| Crystal | System | Functional | Remark | Result |
|---|---|---|---|---|
| Si28B24N54C8H10 model of amorphous SiBCN with 8 at.% hydrogen | reaction B-N + NH3 → B-NH2 + H-N of one molecule with one B-N bond, at one 1.58 Å bond picked as typical, with the attacked B bonded to 3 N, and the leaving N to 3 B and 1 Si at angles of 103°, 106° and 136° to the bond, with the molecule beside it, before it reacts | r2SCAN+rVV10 | the glass is a bond-switching model; other bonds change too | attacked-B Bader charge 2.23 e; Bader effective charge of the departing N atom -2.25 e; Bader charge of the molecule-derived N -1.46 e; Bader charge on the transferred H atom 0.42 e |
| borophosphosilicate glass with three B and two P to 14 Si (modelled as Si28B6P4O75) | reaction B-O + HCl → B-Cl + H-O of one molecule with one B-O bond, at one 1.37 Å bond picked for a low transition state, with the attacked B bonded to 3 O, and the leaving O to 1 B and 1 Si at an angle of 118° to the bond, before the molecule comes | r2SCAN+rVV10 | the glass is a bond-switching model | attacked-B Bader charge 2.41 e; Bader effective charge of the departing O atom -1.61 e |